DFT results

| crystal | space group | system | method | shear modulus (VRH average) [GPa] | VRH Young's modulus [GPa] | stiffness matrix element C11 [GPa] | stiffness matrix element C12 [GPa] | stiffness matrix element C44 [GPa] |
|---|---|---|---|---|---|---|---|---|
| cubic Cs2TlAlCl6 | Fm-3m, No. 225 | same cell size and shape as Cs2TlRhCl6 | PBEsol | 9.93 | 26.71 | 60.17 | 13.10 | 5.07 |